r²SCAN+rVV10 gives Na2ZrTeSe2 (C2/m) a d_NN(Zr–Se) of 2.66 Å, a d_NN(Na–Se) of 2.91 Å and a d_NN(Na–Te) of 2.93 Å.